HfZrSi2O8 in Cmm2
functional: LDA
remark: doubtful: it includes the strain energy of another functional's geometry
formation energy: -3.34 eV per atom